Relaxed structures from a DFT study of SiIOCH3 adsorbed on Si-terminated ZrSi2(021) (axes c < a < b)

They can include metastable forms and reference structures, such as a clean host or a free molecule. Learned potentials proposed many of the starting structures, and made any amorphous part.

A slab (CH3IOSi37Zr18), relaxed in rev-vdW-DF2 with the first 30 atoms held:
61
Lattice="9.9472 0 0 -3.7619 9.2084 0 0 0 25" pbc="T T F"
Si 2.498 0.55 6
Si 4.559 3.619 6
Si 6.621 6.689 6
Si 7.399 1.712 6.352
Si -0.487 4.781 6.352
Si 1.575 7.851 6.352
Zr 9.669 0.187 7.045
Zr 1.783 3.256 7.045
Zr 3.845 6.326 7.045
Zr 4.782 1.242 7.301
Zr 6.844 4.311 7.301
Zr -1.041 7.381 7.301
Si -0.833 2.787 7.994
Si 1.229 5.856 7.994
Si 3.291 8.926 7.994
Si 2.007 0.879 8.345
Si 4.068 3.949 8.345
Si 6.13 7.018 8.345
Si 5.917 2.707 9.291
Si -1.969 5.777 9.291
Si 0.093 8.846 9.291
Si 8.756 0.8 9.642
Si 0.871 3.869 9.642
Si 2.932 6.939 9.642
Zr 3.141 2.345 10.335
Zr 5.202 5.414 10.335
Zr -2.683 8.484 10.335
Zr 6.14 0.33 10.591
Zr 8.202 3.4 10.591
Zr 0.316 6.469 10.591
Si 0.511 1.88 11.268
Si 2.556 4.945 11.259
Si 4.647 8.017 11.294
Si 5.378 3.051 11.651
Si -2.476 6.145 11.679
Si -0.437 9.193 11.674
Si 7.204 1.834 12.584
Si -0.679 4.913 12.647
Si 1.409 7.969 12.568
Si 2.245 2.959 12.962
Si 4.295 5.963 12.976
Si -3.521 9.087 13.021
Zr 4.543 1.405 13.643
Zr 6.601 4.446 13.606
Zr -1.228 7.581 13.712
Zr -0.401 2.47 13.823
Zr 3.714 8.657 13.845
Zr 1.666 5.565 13.875
Si 5.827 7.103 14.434
Si 1.845 1.099 14.526
Si 3.855 4.059 14.527
Si 7.025 1.974 14.93
Si 1.257 8.113 14.896
Si -0.835 4.884 15.04
Si 7.283 6.109 15.977
O -1.822 7.608 16.133
H -0.627 8.969 17.104
C -1.023 7.961 17.283
H -0.195 7.246 17.415
I 6.546 5.367 18.242
H -1.663 7.962 18.176

A slab (CH3IOSi37Zr18), relaxed in rev-vdW-DF2 with the first 30 atoms held:
61
Lattice="9.9472 0 0 -3.7619 9.2084 0 0 0 25" pbc="T T F"
Si 2.498 0.55 6
Si 4.559 3.619 6
Si 6.621 6.689 6
Si 7.399 1.712 6.352
Si -0.487 4.781 6.352
Si 1.575 7.851 6.352
Zr 9.669 0.187 7.045
Zr 1.783 3.256 7.045
Zr 3.845 6.326 7.045
Zr 4.782 1.242 7.301
Zr 6.844 4.311 7.301
Zr -1.041 7.381 7.301
Si -0.833 2.787 7.994
Si 1.229 5.856 7.994
Si 3.291 8.926 7.994
Si 2.007 0.879 8.345
Si 4.068 3.949 8.345
Si 6.13 7.018 8.345
Si 5.917 2.707 9.291
Si -1.969 5.777 9.291
Si 0.093 8.846 9.291
Si 8.756 0.8 9.642
Si 0.871 3.869 9.642
Si 2.932 6.939 9.642
Zr 3.141 2.345 10.335
Zr 5.202 5.414 10.335
Zr -2.683 8.484 10.335
Zr 6.14 0.33 10.591
Zr 8.202 3.4 10.591
Zr 0.316 6.469 10.591
Si 0.51 1.887 11.292
Si 2.573 4.955 11.276
Si 4.632 8.022 11.281
Si 5.412 3.039 11.653
Si -2.467 6.117 11.652
Si -0.42 9.193 11.666
Si 7.23 1.81 12.586
Si -0.645 4.899 12.586
Si 1.411 7.964 12.572
Si 4.319 6.007 12.924
Si 2.225 2.921 13.015
Si -3.559 9.125 13.012
Zr 6.658 4.434 13.611
Zr 4.555 1.395 13.659
Zr -1.267 7.536 13.652
Zr 1.671 5.581 13.825
Zr 3.713 8.615 13.842
Zr -0.403 2.5 13.884
Si 3.968 4.101 14.491
Si 5.976 7.06 14.46
Si 1.816 1.012 14.568
Si 7.022 1.942 14.93
Si -0.843 5.047 14.929
Si 1.202 8.095 14.902
Si 4.813 5.735 16.05
O 3.771 6.581 17.016
H 2.14 5.3 17.333
I 6.391 4.548 17.654
C 2.8 5.991 17.887
H 2.196 6.806 18.307
H 3.295 5.441 18.703

A slab (CH3IOSi37Zr18), relaxed in rev-vdW-DF2 with the first 30 atoms held:
61
Lattice="9.9472 0 0 -3.7619 9.2084 0 0 0 25" pbc="T T F"
Si 2.498 0.55 6
Si 4.559 3.619 6
Si 6.621 6.689 6
Si 7.399 1.712 6.352
Si -0.487 4.781 6.352
Si 1.575 7.851 6.352
Zr 9.669 0.187 7.045
Zr 1.783 3.256 7.045
Zr 3.845 6.326 7.045
Zr 4.782 1.242 7.301
Zr 6.844 4.311 7.301
Zr -1.041 7.381 7.301
Si -0.833 2.787 7.994
Si 1.229 5.856 7.994
Si 3.291 8.926 7.994
Si 2.007 0.879 8.345
Si 4.068 3.949 8.345
Si 6.13 7.018 8.345
Si 5.917 2.707 9.291
Si -1.969 5.777 9.291
Si 0.093 8.846 9.291
Si 8.756 0.8 9.642
Si 0.871 3.869 9.642
Si 2.932 6.939 9.642
Zr 3.141 2.345 10.335
Zr 5.202 5.414 10.335
Zr -2.683 8.484 10.335
Zr 6.14 0.33 10.591
Zr 8.202 3.4 10.591
Zr 0.316 6.469 10.591
Si 0.521 1.876 11.296
Si 2.573 4.948 11.263
Si 4.621 8.018 11.259
Si 3.345 0.008 11.68
Si 5.386 3.054 11.676
Si 7.44 6.119 11.651
Si 7.226 1.834 12.581
Si -0.682 4.9 12.583
Si 1.383 7.982 12.636
Si 4.31 6.039 12.949
Si 2.288 2.935 13.019
Si -3.587 9.039 12.985
Zr 6.606 4.476 13.645
Zr -1.283 7.515 13.608
Zr 4.593 1.442 13.722
Zr 1.661 5.538 13.811
Zr -0.413 2.513 13.851
Zr 3.732 8.639 13.872
Si 1.706 0.959 14.47
Si 3.907 4.167 14.477
Si 5.917 7.124 14.524
Si 7.068 1.973 14.92
Si -0.856 5.044 14.929
Si 1.244 7.954 15.014
Si -0.59 9.129 15.992
O 4.134 1.319 16.229
H 2.892 2.816 17.039
C 3.861 2.326 17.228
H 4.667 3.068 17.174
H 3.854 1.847 18.217
I -1.286 8.268 18.23

A slab (CH3IOSi37Zr18), relaxed in rev-vdW-DF2 with the first 30 atoms held:
61
Lattice="9.9472 0 0 -3.7619 9.2084 0 0 0 25" pbc="T T F"
Si 2.498 0.55 6
Si 4.559 3.619 6
Si 6.621 6.689 6
Si 7.399 1.712 6.352
Si -0.487 4.781 6.352
Si 1.575 7.851 6.352
Zr 9.669 0.187 7.045
Zr 1.783 3.256 7.045
Zr 3.845 6.326 7.045
Zr 4.782 1.242 7.301
Zr 6.844 4.311 7.301
Zr -1.041 7.381 7.301
Si -0.833 2.787 7.994
Si 1.229 5.856 7.994
Si 3.291 8.926 7.994
Si 2.007 0.879 8.345
Si 4.068 3.949 8.345
Si 6.13 7.018 8.345
Si 5.917 2.707 9.291
Si -1.969 5.777 9.291
Si 0.093 8.846 9.291
Si 8.756 0.8 9.642
Si 0.871 3.869 9.642
Si 2.932 6.939 9.642
Zr 3.141 2.345 10.335
Zr 5.202 5.414 10.335
Zr -2.683 8.484 10.335
Zr 6.14 0.33 10.591
Zr 8.202 3.4 10.591
Zr 0.316 6.469 10.591
Si 0.518 1.888 11.277
Si 2.584 4.944 11.303
Si 4.636 8.037 11.264
Si -2.479 6.145 11.643
Si 5.381 3.041 11.67
Si -0.421 9.203 11.673
Si 7.199 1.842 12.642
Si -0.663 4.908 12.584
Si 1.406 7.958 12.577
Si -3.617 9.069 12.937
Si 2.248 2.902 13.031
Si 4.336 6.044 12.976
Zr 6.621 4.487 13.588
Zr -1.288 7.54 13.639
Zr 4.526 1.358 13.696
Zr -0.397 2.496 13.837
Zr 1.643 5.568 13.871
Zr 3.715 8.636 13.882
Si 1.723 0.915 14.503
Si 3.9 4.18 14.462
Si 5.95 7.182 14.52
Si -0.881 5.024 14.925
Si 1.197 8.073 14.91
Si 7.095 1.999 15.033
Si 5.575 3.587 16.048
I 3.957 1.674 16.849
O 5.972 4.353 17.449
H 4.693 6.009 17.54
C 5.094 5.212 18.188
H 4.259 4.636 18.618
H 5.681 5.662 18.998

A slab (CH3IOSi37Zr18), relaxed in rev-vdW-DF2 with the first 30 atoms held:
61
Lattice="9.9472 0 0 -3.7619 9.2084 0 0 0 25" pbc="T T F"
Si 2.498 0.55 6
Si 4.559 3.619 6
Si 6.621 6.689 6
Si 7.399 1.712 6.352
Si -0.487 4.781 6.352
Si 1.575 7.851 6.352
Zr 9.669 0.187 7.045
Zr 1.783 3.256 7.045
Zr 3.845 6.326 7.045
Zr 4.782 1.242 7.301
Zr 6.844 4.311 7.301
Zr -1.041 7.381 7.301
Si -0.833 2.787 7.994
Si 1.229 5.856 7.994
Si 3.291 8.926 7.994
Si 2.007 0.879 8.345
Si 4.068 3.949 8.345
Si 6.13 7.018 8.345
Si 5.917 2.707 9.291
Si -1.969 5.777 9.291
Si 0.093 8.846 9.291
Si 8.756 0.8 9.642
Si 0.871 3.869 9.642
Si 2.932 6.939 9.642
Zr 3.141 2.345 10.335
Zr 5.202 5.414 10.335
Zr -2.683 8.484 10.335
Zr 6.14 0.33 10.591
Zr 8.202 3.4 10.591
Zr 0.316 6.469 10.591
Si 0.51 1.877 11.276
Si 2.563 4.947 11.264
Si 4.647 8.017 11.302
Si 5.382 3.049 11.651
Si -2.482 6.144 11.671
Si -0.435 9.189 11.675
Si 7.212 1.836 12.59
Si -0.681 4.913 12.633
Si 1.408 7.966 12.577
Si 2.245 2.98 12.937
Si 4.289 5.984 12.976
Si -3.539 9.103 13.026
Zr 4.542 1.407 13.64
Zr 6.606 4.466 13.618
Zr -1.252 7.565 13.696
Zr -0.395 2.494 13.835
Zr 1.656 5.567 13.88
Zr 3.712 8.655 13.872
Si 1.868 1.125 14.507
Si 3.844 4.049 14.514
Si 5.849 7.096 14.461
Si 7.03 1.988 14.931
Si 1.224 8.111 14.908
Si -0.873 4.963 15.012
Si 6.967 5.711 16.093
I -1.769 7.888 16.833
H 5.577 3.38 17.239
O 6.497 5.239 17.602
C 5.513 4.245 17.92
H 4.503 4.678 17.854
H 5.706 3.913 18.948
